First-principles data

Ba3Zn4Ge2 (C2/m), (010) surface, 6.6 Å film / r2SCAN+SOC (remark: doubtful: it includes the strain energy of another functional's geometry) / surface energy per unit area 0.75 J/m²
BiIn2IrO8 (Cmmm, orthorhombic) / r2SCANh (remark: not the ground state) / theoretical energy separation between the highest filled and lowest empty states 1.177 eV / highest spin magnetic moment among all atomic sites 0.995 Bohr magnetons
Pt3RhNb4(1 1 0) surface (P4/mmm, tetragonal), 9.9 Å thick / rev-vdW-DF2 / workfunction 4.67 eV
Al3Ga4MgBa2 (C222, orthorhombic), germanium substitutional on gallium (site 3 of 3), on 1 of 12 sublattice sites / HSE06 / substitution energy -0.25 eV
RuCoCu2 (P4/mmm), (110) surface, 5.3 Å film / PBEsol / density of electronic states g(E) within roughly 0.2 eV on either side of the Fermi level 1.364 states/eV per atom / spin polarization near EF -38.27 % / highest spin magnetic moment among all atomic sites 1.823 Bohr magnetons
SbSeCl (P3m1, trigonal), sheet, number of layers: 3 / LDA (remark: doubtful) / conduction band minimum below the vacuum level 4.54 eV
NiNbB2 (Pnma, orthorhombic), aluminum substitutional on nickel, dopant: Al, 12.5% / HSE06 / density of electronic states g(E) within roughly 0.4 eV on either side of the Fermi level 0.249 states/eV per atom
Ir3Ru(1 1 0) surface (P4/mmm, tetragonal), 9.5 Å thick / HSE06 / theoretical E_gap 0.00 eV
Ti5Ge2Sb (I4/mcm) / HSE06 / density of electronic states g(E) within roughly 0.4 eV on either side of the Fermi level 0.694 states/eV per atom
MgZr3N (Cmcm), neutral N interstitial, 30-atom cell, from the pure elements / PBEsol / formation energy E_f -2.93 eV
In8P5As3 (P3m1), neutral In vacancy (site 2 of 8), 48-atom cell / r2SCAN / highest spin magnetic moment among all atomic sites 0.495 Bohr magnetons
potassium trifluorostannate(II) (P2_1/m, monoclinic), strontium substitutional on potassium, on 1 of 6 sublattice sites / PBEsol / substitution energy -1.24 eV
Zn3CdMg3O7 (Cm, monoclinic), neutral cadmium on the magnesium site (site 1 of 3), 28-atom supercell, elemental reference states / r2SCAN (remark: doubtful) / formation energy E_f 3.56 eV
BZO (I4/mcm, tetragonal) / revM11 / theoretical largest gap near EF 10.49 eV / theoretical energy separation between the highest filled and lowest empty states 10.49 eV; vs observed: BaZrO3 (cubic perovskite, Pm-3m): band gap 5.3 eV
GaCo4Sc5 (P4/mmm, tetragonal) / r2SCAN (remark: doubtful) / magnetic moment per atom 0.15 Bohr magnetons per atom
InPd7Ge2 (I4/mmm, tetragonal) / rev-vdW-DF2 / density of electronic states g(E) within roughly 0.2 eV on either side of the Fermi level 0.300 states/eV per atom
Zn4HgSe2S2Te (Pm, monoclinic) / optB88-vdW (remark: doubtful: it includes the strain energy of another functional's geometry) / formation enthalpy -0.65 eV/atom
TaPt (Pmma), (001) surface, 14.9 Å film / r2SCAN+SOC / workfunction 4.06 eV
InAgKCl6(1 0 0) surface (C2, monoclinic), 13.8 Å thick / LDA / workfunction 6.74 eV
Al3In2P2Sb3 (Cm, monoclinic), neutral oxygen interstitial, 30-atom supercell, elemental reference states / HSE06 (remark: doubtful: it includes the strain energy of another functional's geometry) / formation energy E_f -3.12 eV
Nb2C (P-3m1), (11-20) surface, 6.2 Å film / r2SCAN / density of electronic states g(E) within roughly 0.2 eV on either side of the Fermi level 0.810 states/eV per atom
Ca4AsBiO (I4mm, tetragonal), nitrogen substitutional on oxygen, on 1 of 5 sublattice sites / PBEsol / substitution energy 4.50 eV
LiSrP (P63/mmc), (11-20) surface, 4.3 Å film / AM05 / conduction band minimum below the vacuum level 1.15 eV
tantalum diarsenide (C2/m, monoclinic) / HSE06 / theoretical E_gap 0.00 eV